[DD-PBE0 on HSE06 geometries] monoclinic HfO₂ (P2₁/c), N interstitial next to Zr substituting for Hf, charge +2, spin 1/2, about C1 symmetry, nucleus: Hf with 7 O at 2.03 to 2.43 Å, 3.28 Å from the atom with the most spin (remark: the isotropic part lacks core polarization): ¹⁷⁷Hf Fermi contact hyperfine interaction = 10.4 MHz, axial part (A∥ − A_iso)/2 of the ¹⁷⁷Hf hyperfine tensor = 1.22 MHz